{"formula": "PbFCl-type gadolinium oxide chloride", "xc": "r²SCAN and HSE06", "highest LO frequency of the IR-active modes [1/cm]": 566}